Computed values

According to DFT (PBE), Fe2PtNi (space group No. 12) has a density of states within about 0.2 eV of the Fermi level of 0.853 states/eV per atom, a mean Fermi velocity of 3.115 10⁵ m/s, a spin polarisation near the Fermi level of -60.57 % and a largest spin moment on one atom of 2.766 μB. At the hybrid DFT (HSE06) level, TiSi (space group No. 216) (remark: doubtful: the step to a band edge, which was taken from another method's bands, may not hold here) shows a calculated smallest direct gap of 0.699 eV. According to PET-MAD-S 1.6 (machine-learned potential), Li2Be2AsSb (space group No. 187) has a volume of 17.7 Å³/atom. According to DFT (PBEsol), Al4PAs2Sb (space group No. 156) (in the unit cell of Ga4PAs2Sb) has a hole mass (harmonic mean over directions) of 0.273 m_e, a shear modulus (Hill average) of 35.95 GPa, a Young's modulus (Hill average) of 92.51 GPa, an elastic constant C11 of 125.4 GPa and an elastic constant C12 of 50.46 GPa.